Computed values

HfZr2NbN4 (space group P4/mmm) by PET-OMat-S (machine-learned potential) -> elastic constant C44 86.81 GPa, νH 0.286, longitudinal sound velocity vl (polycrystalline) 6.833 km/s, shear sound speed (polycrystalline) 3.744 km/s, Debye temperature from elastic constants 546.3 K
MnFe2Ni (space group P4mm) by PET-OMat-S (machine-learned potential) -> elastic constant C44 139.6 GPa, νH 0.116, longitudinal sound velocity vl (polycrystalline) 4.931 km/s, shear sound speed (polycrystalline) 3.251 km/s, Debye temperature from elastic constants 479.6 K